| compound | symmetry | theory | calculated bandgap [eV] |
|---|---|---|---|
| Cd1 Ga4 Sb4 Se1 | R3m, No. 160 | HSE06 hybrid DFT | 0.6 |